Si(100)-(2×1) with one NH2 and one H on each dimer (NH2 all on the same side of the row) and adsorbed MoO2Cl2, coverage 0.85 per nm², intact by ωB97M-V//r2SCAN+rVV10 (remark: not checked against measurements; at best metastable, as a reacted form is lower in r2SCAN+rVV10) → ΔE_ads (negative means binding) -1.29 eV
SiCl2 adsorbed on the amorphous HfO2 surface carrying 6.7 OH per square nanometre, coverage 0.84 per nm², intact by RPBE-D3//r2SCAN+rVV10 (remark: not checked against measurements; one small patch, and a learned potential made the glass; a bond of the surface opens) → ΔE_ads (negative means binding) -1.66 eV
MoOF adsorbed on Mo(110) with an C precoverage of 8.9 nm⁻², 1.12 nm² cell by r2SCAN+rVV10//rev-vdW-DF2 (remark: the same calculation in rev-vdW-DF2 missed its lab check on clean surfaces; the surface itself rearranges; the layer rearranges into a higher form than its reference, and a lower one may exist; an adsorbed state may be short-lived; the layer has a lower arrangement that the search missed; may include a further rebuilding of the surface) → binding energy to the surface (negative if bound) -6.49 eV, coverage-induced change in adsorption energy from the clean surface (positive if weaker) -0.91 eV
HNMe2 adsorbed on bare Rh(111), coverage 1.01 per nm², intact by rev-vdW-DF2 (remark: the same calculation in r2SCAN+rVV10 missed its lab check) → ΔE_ads (negative means binding) -1.40 eV
atomic H adsorbed on fluorinated MgO(111), with 13.1 bridging F per nm², coverage 1.09 per nm² by HSE06-D3//r2SCAN+rVV10 (remark: not checked against measurements) → ΔE_ads (negative means binding) -0.04 eV, E_ads (vs. ½ H2) 2.23 eV
TiCl4 adsorbed on amorphous InGaZnO4 with 6.9 OH per nm², coverage 0.86 per nm², intact by RPBE-D3//r2SCAN+rVV10 (remark: not checked against measurements; one small patch, and a learned potential made the glass; the surface is metastable, as it has a lower form; a bond of the surface opens) → ΔE_ads (negative means binding) -1.94 eV
SiMe3(NMe2) adsorbed on a free monolayer of MoS2, coverage 0.72 per nm², intact by HSE06-D3//r2SCAN+rVV10 (remark: not checked against measurements) → ΔE_ads (negative means binding) -0.76 eV
SiCl4 adsorbed on GaN(0001), with H on three in four of the top Ga atoms, coverage 0.95 per nm², intact by rev-vdW-DF2//r2SCAN+rVV10 (remark: not checked against measurements; the slab has an unscreened polarization field; at best metastable, as a reacted form is lower in r2SCAN+rVV10; a bond of the surface opens) → ΔE_ads (negative means binding) -0.59 eV